DFT results

At the r2SCAN ΔSCF level, the La-vacancy pair (La_Al–Vac_O) in α-alumina [R-3c, No. 167] (charge 0, atom: Al with 5 O at 1.83 to 2.03 Å, 1.9 Å from the defect) (remark: such values missed their lab check, which had only other elements) shows a ΔE_B(Al 2p) relative to the perfect crystal of -1.01 eV, an initial-state component of the aluminum 2p XPS chemical shift, referenced to the defect-free host of -0.29 eV and a final-state contribution to the Al 2p core-level shift relative to the perfect crystal of -0.72 eV.
According to r2SCAN ΔSCF, Al on Si's site next to Sb on Si's site in diamond cubic Si [Fd-3m] (charge 0, atom: Al with 3 Si at 2.40 Å and 1 Sb at 2.61 Å, part of the defect) (remark: such values missed their lab check, which had only other elements; one k-point can split like atoms by about 0.3 eV) has an Al 2p core-level shift with respect to Al_Si in the -1 charge state of 0.65 eV, an initial-state term of ΔE_B(Al 2p) (reference: Al on the Si site, defect charge -1) of 0.64 eV and an Al 2p XPS shift due to final-state effects (referenced to aluminum substituting for silicon in the -1 charge state) of 0.01 eV.
At the r2SCAN ΔSCF level, interstitial N in wurtzite AlN [P63mc] (charge +3, atom: Al with 5 N at 1.84 to 2.32 Å and 3 Al at 2.59 to 2.60 Å, 2.3 Å from the defect) (remark: such values missed their lab check, which had only other elements) shows a ΔE_B(Al 2p) relative to the perfect crystal of 1.76 eV, an initial-state component of the aluminum 2p XPS chemical shift, referenced to the defect-free host of 1.84 eV and a final-state contribution to the Al 2p core-level shift relative to the perfect crystal of -0.08 eV.
At the HSE06 ΔSCF level, an Al atom (bonded to 4 O at 1.74 to 1.82 Å; 4.8 Å from the defect's centre; 0.3 Å into the amorphous In3GaZn2O8 from the interface) at an O vacancy with added NH (charge +3; spin moment 1 μB; 1.0 Å into the amorphous In3GaZn2O8 from the interface) in a stack of amorphous Al2O3/amorphous In3GaZn2O8 heterostructure (remark: atoms' shifts narrowly missed their lab check; one small model of the interface; the mean of any spin-split line; includes a wider rearrangement of the stack; atoms move off their sites; the frozen core made Al's shifts 12% off in test molecules; includes this model's interface dipole) shows an E_B − ⟨E_B⟩ for Al 2p (average taken inside the amorphous Al2O3 without the defect) of 0.20 eV.
According to PBEsol ΔSCF on HSE06 geometries, an Al atom (bonded to 4 O at 1.75 to 1.82 Å; 6.2 Å into the amorphous Al2O3 from the interface) in a stack of Al2O3 on InP(001) with In termination (remark: atoms' shifts narrowly missed their lab check; one small model of the interface; the frozen core made Al's shifts 12% off in test molecules) has an Al 2p CLS vs. mean BE inside a-Al2O3 of 0.18 eV, an initial-state contribution to the Al 2p core-level shift relative to the mean line inside the amorphous Al2O3 of 0.10 eV and a ΔBE(Al 2p) from final-state screening (vs. a-Al2O3 interior average) of 0.08 eV.
According to HSE06 ΔSCF on r2SCAN geometries, the Al-N pair (Al_Ge–N_Ge) in germanium-I (at the measured lattice, charge -2, atom: Al with 1 N at 1.87 Å and 3 Ge at 2.49 to 2.54 Å, part of the defect) (remark: such values missed their lab check, which had only other elements; one k-point can split like atoms by about 0.3 eV) has an Al 2p core-level shift with respect to Al_Ge in the -1 charge state of 0.57 eV.
At the r2SCAN ΔSCF on HSE06 geometries level, an Al atom (bonded to 4 O at 1.70 to 1.82 Å; 3.0 Å into the amorphous Al2SiO5 from the interface at the Ga face (0001) of GaN) in a stack of Al2SiO5-covered GaN(0001) (remark: atoms' shifts narrowly missed their lab check; one small model of the interface; the frozen core made Al's shifts 12% off in test molecules) shows an Al 2p CLS vs. mean BE inside a-Al2SiO5 of -1.18 eV.
At the r2SCAN ΔSCF level, an aluminum–arsenic divacancy (Vac_Al–Vac_As) in zinc blende aluminum arsenide (charge -2, atom: Al with 3 As at 2.48 to 2.50 Å, 2.2 Å from the defect) (remark: such values missed their lab check, which had only other elements) shows a ΔE_B(Al 2p) relative to the perfect crystal of -0.37 eV, an initial-state component of the aluminum 2p XPS chemical shift, referenced to the defect-free host of 0.01 eV and a final-state contribution to the Al 2p core-level shift relative to the perfect crystal of -0.38 eV.
According to HSE06 ΔSCF, an Al atom (bonded to 3 O at 1.73 to 1.79 Å; 1.9 Å from the defect's centre; 4.6 Å into the amorphous Al2O3 from the interface at the Ga face (0001) of Al0.25Ga0.75N) at an O vacancy (charge +1; spin moment 1 μB; 4.8 Å into the amorphous Al2O3 from the interface at the Ga face (0001) of Al0.25Ga0.75N) in a stack of Al2O3-covered Al0.25Ga0.75N(0001) (remark: atoms' shifts narrowly missed their lab check; one small model of the interface; the glass has partly ordered; the mean of any spin-split line; atoms move off their sites; the frozen core made Al's shifts 12% off in test molecules; includes this model's interface dipole) has a ΔBE(Al 2p) vs. the interior average of defect-free Al0.25Ga0.75N of 1.38 eV.
According to PBEsol ΔSCF on HSE06 geometries, an Al atom (bonded to 5 O at 1.74 to 2.19 Å; 3.9 Å into the amorphous Al2O3 from the interface) in a stack of Al2O3 on As-terminated In0.5Ga0.5As(001) (remark: atoms' shifts narrowly missed their lab check; one small model of the interface; the alloy is an ordered stand-in; the frozen core made Al's shifts 12% off in test molecules) has an Al 2p CLS vs. mean BE inside a-Al2O3 of 0.35 eV, an initial-state contribution to the Al 2p core-level shift relative to the mean line inside the amorphous Al2O3 of 0.48 eV and a ΔBE(Al 2p) from final-state screening (vs. a-Al2O3 interior average) of -0.13 eV.
According to HSE06 ΔSCF, an Al atom (bonded to 3 O at 1.79 to 1.88 Å and 1 Al at 2.60 Å; 1.5 Å from the defect's centre; 4.3 Å into the amorphous Al2O3 from the interface) at an O vacancy (charge -2; 4.4 Å into the amorphous Al2O3 from the interface) in a stack of amorphous Al2O3/amorphous SiO2 heterostructure (remark: atoms' shifts narrowly missed their lab check; one small model of the interface; includes a wider rearrangement of the stack; the frozen core made Al's shifts 12% off in test molecules) has an E_B(Al 2p, with defect) − E_B(Al 2p, same atom without defect) of -1.37 eV.
According to r2SCAN ΔSCF on HSE06 geometries, an Al atom (bonded to 5 O at 1.78 to 1.95 Å; 1.9 Å into the amorphous Al2O3 from the interface) in a stack of amorphous Al2O3/amorphous InGaZnO4 heterostructure (remark: atoms' shifts narrowly missed their lab check; one small model of the interface; the frozen core made Al's shifts 12% off in test molecules) has an Al 2p CLS vs. mean BE inside a-Al2O3 of -0.30 eV.
At the PBEsol ΔSCF on HSE06 geometries level, an Al atom (bonded to 5 O at 1.83 to 1.95 Å; 4.4 Å from the defect's centre; 1.0 Å into the amorphous Al2O3 from the interface) at interstitial H (charge +1; 2.2 Å into the amorphous Al2O3 from the interface) in a stack of amorphous ZrO2/amorphous Al2O3 heterostructure (remark: atoms' shifts narrowly missed their lab check; one small model of the interface; includes a wider rearrangement of the stack; the frozen core made Al's shifts 12% off in test molecules) shows an E_B(Al 2p, with defect) − E_B(Al 2p, same atom without defect) of 0.09 eV, an initial-state Al 2p binding energy shift relative to the same atom in the defect-free structure of 0.09 eV and a contribution of final-state screening to the aluminum 2p XPS shift compared with the same atom without the defect of 0.00 eV.
At the PBEsol ΔSCF on r2SCAN geometries level, the Al-S pair (Al_Si–S_O) in α-quartz silica [P3221, No. 154] (charge -1, atom: Al with 3 O at 1.71 to 1.73 Å and 1 S at 2.21 Å, part of the defect) (remark: such values missed their lab check, which had only other elements) shows an Al 2p core-level shift with respect to Al_Si in the -1 charge state of 0.08 eV.
At the r2SCAN ΔSCF on HSE06 geometries level, an Al atom (bonded to 5 O at 1.80 to 2.06 Å; 5.9 Å into the amorphous Al2O3 from the interface) in a stack of Al2O3 on GaAs(001) with As termination (remark: atoms' shifts narrowly missed their lab check; one small model of the interface; the frozen core made Al's shifts 12% off in test molecules) shows an Al 2p CLS vs. mean BE inside a-Al2O3 of 0.63 eV.
According to PBEsol ΔSCF on HSE06 geometries, an Al atom (bonded to 3 N at 1.88 to 1.89 Å; 1.9 Å from the defect's centre; 1.0 Å into the Al0.25Ga0.75N from the interface at the N face (000-1) of GaN) at an N vacancy (charge 0; spin moment 1 μB; 0.9 Å into the GaN from the interface at the N face (000-1) of GaN) in a stack of coherent epitaxial film of Al0.25Ga0.75N on the (0001) surface of GaN (remark: atoms' shifts narrowly missed their lab check; one small model of the interface; the alloy is an ordered stand-in; the mean of any spin-split line; includes a move of the unpaired electrons, which photoemission may not show; the frozen core made Al's shifts 12% off in test molecules) has a ΔBE(Al 2p) vs. the interior average of defect-free Al0.25Ga0.75N of 0.08 eV.
According to r2SCAN ΔSCF, an Al atom (bonded to 5 O at 1.80 to 1.93 Å; 3.0 Å into the amorphous Al2O3 from the electrode's outer plane) in a stack of amorphous Al2O3 sandwiched between W(110) electrodes with 6.2 additional O atoms/nm² (remark: atoms' shifts narrowly missed their lab check; one small model of the interface; the stack has a lower, rebuilt form; the shift's zero is unsure by a few tenths of an eV; the frozen core made Al's shifts 12% off in test molecules) has an Al 2p binding energy shift relative to the average in amorphous Al2O3 at 3 to 5.5 Å from the metal of -0.55 eV.
According to r2SCAN ΔSCF on HSE06 geometries, an Al atom (bonded to 3 O at 1.81 to 1.85 Å and 1 C at 2.02 Å; 1.3 Å into the amorphous Al2O3 from the interface at the C face (000-1) of 4H-SiC) in a stack of 4H-SiC(0001)/Al2O3 interface structure (remark: atoms' shifts narrowly missed their lab check; one small model of the interface; the frozen core made Al's shifts 12% off in test molecules) has an Al 2p CLS vs. mean BE inside a-Al2O3 of -0.24 eV.
At the HSE06 ΔSCF level, an Al atom (bonded to 4 O at 1.75 to 1.78 Å; 4.2 Å into the amorphous Al2O3 from the interface) in a stack of amorphous Al2O3/amorphous InGa3Zn2O8 heterostructure (remark: atoms' shifts narrowly missed their lab check; one small model of the interface; the frozen core made Al's shifts 12% off in test molecules) shows an Al 2p CLS vs. mean BE inside a-Al2O3 of -0.42 eV.
According to r2SCAN ΔSCF on HSE06 geometries, an Al atom (bonded to 4 O at 1.72 to 1.82 Å; 5.3 Å into the amorphous Al2O3 from the interface) in a stack of amorphous Al2O3/amorphous Si3N4 heterostructure (remark: atoms' shifts narrowly missed their lab check; one small model of the interface; the frozen core made Al's shifts 12% off in test molecules) has an Al 2p CLS vs. mean BE inside a-Al2O3 of -0.27 eV.